Computed values

Fe2Co5Ge (Pbam) by PBEsol → cell length a 4.871 Å, b-axis length 9.698 Å, lattice constant c 3.658 Å, crystallographic density Dx 9.206 g/cc, nearest-neighbor distance averaged over all atoms 2.393 Å, minimum distance between any two atoms 2.376 Å
Zr6FeCo5 (Cmmm) by r²SCAN → cell length a 4.540 Å, b-axis length 13.62 Å, lattice constant c 6.401 Å, crystallographic density Dx 7.534 g/cc, nearest-neighbor distance averaged over all atoms 2.770 Å, minimum distance between any two atoms 2.763 Å
chalcopyrite silver aluminum selenide, cobalt-on-aluminum substitution, 6.25% Co doping by r²SCAN → cell length a 5.992 Å, lattice constant c 10.94 Å, average nearest-neighbor distance at the 4-coordinate dopant site 2.361 Å, lattice volume change on a per-atom basis -0.264 %
Ni2AuSn (I4/mmm) by r²SCAN → cell length a 5.801 Å, lattice constant c 6.867 Å, crystallographic density Dx 12.45 g/cc, nearest-neighbor distance averaged over all atoms 2.676 Å, minimum distance between any two atoms 2.676 Å
barium iron niobate (Fm-3m) by r²SCAN (remark: not the ground state) → cell length a 8.113 Å
PbFAt, silver-on-lead substitution in a sheet, on 1 of 8 sublattice sites by r²SCAN → cell length a 4.204 Å, thickness between the outermost atoms 6.653 Å, average nearest-neighbor distance at the 4-coordinate dopant site 2.898 Å, areal strain based on area per atom -1.574 %
Sn2ZnO3 (Pmmn) by HSE06+D3 → cell length a 3.793 Å, b-axis length 11.46 Å, lattice constant c 4.834 Å, crystallographic density Dx 5.545 g/cc, nearest-neighbor distance averaged over all atoms 2.058 Å, avg. interlayer spacing 4.834 Å
ordered Cd0.2Zn0.8O (I-4m2), copper-on-zinc substitution (site 1 of 2), on 1 of 20 sublattice sites by r²SCAN → cell length a 3.298 Å, lattice constant c 23.12 Å, average nearest-neighbor distance at the 4-coordinate dopant site 1.971 Å, lattice volume change on a per-atom basis -0.119 %
Ti6N (P-31m) by r²SCAN → cell length a 5.115 Å, lattice constant c 4.752 Å
MgCd3Te4 (Pm), In substituting for Cd (site 3 of 3), 1 in 12 by r²SCAN → cell length a 7.593 Å, b-axis length 4.637 Å, lattice constant c 8.027 Å, average nearest-neighbor distance at the 4-coordinate dopant site 2.965 Å, lattice volume change on a per-atom basis 1.216 %
tetragonal indium monotelluride (I4/mcm), silicon-on-indium substitution (4-fold site), 6.25% Si doping by r²SCAN → cell length a 8.610 Å, lattice constant c 7.133 Å, average nearest-neighbor distance at the 4-coordinate dopant site 2.578 Å, lattice volume change on a per-atom basis -0.877 %
Sr2LaO3 (C2/m) by r²SCAN → cell length a 6.298 Å, b-axis length 10.96 Å, lattice constant c 3.641 Å, crystallographic density Dx 5.865 g/cc, nearest-neighbor distance averaged over all atoms 2.552 Å, mean separation ⟨d⟩ between strontium and its 6 closest neighbors 2.592 Å
Ge11Si (P1) by r²SCAN → cell length a 5.644 Å, b-axis length 6.922 Å, lattice constant c 8.002 Å
stannite copper cadmium germanium selenide, tin-on-selenium substitution, on 1 of 16 sublattice sites by r²SCAN → cell length a 5.779 Å, lattice constant c 11.22 Å, average nearest-neighbor distance at the 4-coordinate dopant site 2.649 Å, lattice volume change on a per-atom basis 1.456 %
Sc6Sn2N (Fm-3m) by r²SCAN → cell length a 8.986 Å, crystallographic density Dx 4.771 g/cc, nearest-neighbor distance averaged over all atoms 2.419 Å, mean separation ⟨d⟩ between tin and its 12 closest neighbors 3.177 Å
Ca2NiCuSn4 (Amm2) by r²SCAN → cell length a 4.430 Å, b-axis length 4.422 Å, lattice constant c 19.11 Å, crystallographic density Dx 6.009 g/cc, nearest-neighbor distance averaged over all atoms 2.726 Å, minimum distance between any two atoms 2.477 Å